* InP/Hg0.5Cd0.5S0.9375Se0.0625 on InP(110): HSE06 with spin–orbit coupling hole barrier from the first layer into the second 0.321 eV, calculated first layer's gap 1.38 eV, calculated second layer's gap 1.12 eV
* 2D heterostructure InOCl/Mo0.5W0.5Te2: r2SCAN+rVV10 binding energy 11.7 meV/Å², spacing 3.58 Å, interface dipole 0.0112 eV
* ZnSe(100) (F-43m)/ZnGa2Se4(100) (I-4) stack: r2SCAN+rVV10 work of separation 1.65 J/m², shortest distance across 2.36 Å, interface dipole 0.571 eV
* Ca3PN(100) (Pm-3m)/CaO(100) (Fm-3m) stack: r2SCAN+rVV10 with HSE06 band edges valence offset (film less substrate) 2.80 eV, conduction offset (film less substrate) -0.889 eV
* MgO(100) (Fm-3m)/Ba2ZnN2(001) (I4/mmm) stack: r2SCAN+rVV10 with HSE06 band edges valence offset (film less substrate) -2.49 eV, conduction offset (film less substrate) 3.02 eV
* amorphous SiO2/HfO2 with a mixed-oxide dipole layer (75% Mo, 25% Ba): r2SCAN meta-GGA (remark: a learned potential made the glass) threshold shift -0.727 V, added thickness 4.16 Å, energy per cation from its crystalline oxide -0.827 eV
* V2O5(001) (P2_1/m)/Ba3Nb2O8(0001) (R-3m) stack: r2SCAN+rVV10 with HSE06 band edges valence offset (film less substrate) -1.63 eV, conduction offset (film less substrate) -4.98 eV
* K2S3(110) (Cmc2_1)/ZnSb(001) (Pbca) stack: r2SCAN+rVV10 with HSE06 band edges valence offset (film less substrate) -1.32 eV
* Nd2O2Se(0001) (P-3m1)/SrUO4(01-12) (R-3m) stack: r2SCAN+rVV10 with HSE06 band edges (remark: 4f levels left out) valence offset (film less substrate) 1.82 eV, conduction offset (film less substrate) 1.44 eV
* GaSb–GaAsSb (Sb content 93.75%) heterointerface on a (001) InAs substrate: HSE06 with spin–orbit coupling electron barrier from the first layer into the second -0.0996 eV, hole barrier from the first layer into the second 0.0371 eV, calculated first layer's gap 0.610 eV, calculated second layer's gap 0.548 eV
* SiGe (Ge content 81.25%)–GeSn (Sn content 9.375%) heterointerface on a (001) Ge substrate: HSE06 with spin–orbit coupling electron barrier from the first layer into the second -0.0498 eV, hole barrier from the first layer into the second -0.315 eV, calculated first layer's gap 0.824 eV, calculated second layer's gap 0.459 eV
* KTaO3–NaTaO3 heterointerface on a (001) K0.5Ag0.5TaO3 substrate: a dielectric-dependent hybrid with spin–orbit coupling hole barrier from the first layer into the second -0.00474 eV, calculated first layer's gap 3.81 eV, calculated second layer's gap 4.17 eV